Calculated properties

compound	case	method	remark	formation energy ΔE_f with the Fermi level at the center of the bandgap [eV]	defect charge state q (E_F at midgap) [e]	energy of formation for net charge +1 with the electron chemical potential at the VBM [eV]	energy of formation for net charge 0 with the electron chemical potential at the VBM [eV]
InAs	Ti on the In site, with the pure elements as reservoirs	hybrid DFT (HSE06)	a hybrid suits this metal reservoir poorly; not checked against measurements	-0.20	1	-0.41	-0.12